| Formula | Symmetry | Case | Theory | Result |
|---|---|---|---|---|
| tetragonal chromium monoboride | I4$_1$/amd | - | r2SCAN | DOS near E$_F$ (about ±0.4 eV) 0.585 states/eV per atom |
| In$_3$Cu$_5$O$_4$ | P2 | (100) facet, thickness t = 4.5 Å | PBE | electron affinity (EA) 3.80 eV |